{"formula": "amorphous In-Ga-Zn oxide (In:Ga:Zn = 2:3:1)", "case": "O atom (neighbours Ga at 1.88 Å (which has 5 O), Ga at 1.88 Å (4 O), In at 2.15 Å (6 O), Zn at 2.33 Å (5 O)), defect-free, quenched sample 6, 1 eV broadening, energy scale calibrated to ZnO's measured peak", "xc": "LAK with a full core hole on r2SCAN geometries", "remark": "not checked against measurements; a learned potential made the glass", "O K-edge σ_abs at peak 1 of 2 [Mb]": 1.86, "peak absorption cross section at the oxygen K edge (2nd peak out of 2) [Mb]": 0.76}
{"formula": "amorphous indium-gallium oxide (3:1 In:Ga)", "case": "O atom (neighbours Ga at 1.86 Å (which has 5 O), In at 2.15 Å (6 O), In at 2.15 Å (6 O), In at 2.27 Å (6 O)), pristine structure from quench run 6, 1 eV line broadening, absolute energy scale set by the measured peak of ZnO", "xc": "LAK with a full core hole on r2SCAN geometries", "remark": "not checked against measurements; a learned potential made the glass", "O K-edge σ_abs at peak 1 of 3 [Mb]": 1.13, "peak absorption cross section at the oxygen K edge (2nd peak out of 3) [Mb]": 0.76, "oxygen K-edge X-ray absorption cross section at peak 3 of 3 [Mb]": 0.66}
{"formula": "amorphous In-Ga-Zn oxide (In:Ga:Zn = 2:1:3)", "case": "O atom (of a hydroxyl; neighbours Zn at 2.06 Å (which has 4 O), In at 2.28 Å (5 O), In at 2.38 Å (5 O); H at 0.981 Å; 0.98 Å from the defect) at interstitial H (charge +1; as a hydroxyl; nearest metals Zn at 2.4 Å, In at 2.7 Å, In at 2.7 Å, Zn at 2.9 Å and Zn at 3.0 Å), 1 eV broadening, energy scale calibrated to ZnO's measured peak", "xc": "LAK with a full core hole on r2SCAN geometries", "remark": "not checked against measurements; a learned potential made the glass", "O K-edge σ_abs at peak 1 of 2 [Mb]": 1.17, "peak absorption cross section at the oxygen K edge (2nd peak out of 2) [Mb]": 1.19}
{"formula": "amorphous In-Zn oxide (In:Zn = 1:2)", "case": "O atom (neighbours Zn at 1.97 Å (which has 4 O), Zn at 1.98 Å (4 O), Zn at 2.00 Å (4 O), Zn at 2.02 Å (4 O)), defect-free, quenched sample 1, 1 eV broadening, energy scale calibrated to ZnO's measured peak", "xc": "r2SCAN with half a core hole", "remark": "not checked against measurements; a learned potential made the glass", "absorption cross-section at the only O K-edge peak [Mb]": 1.45}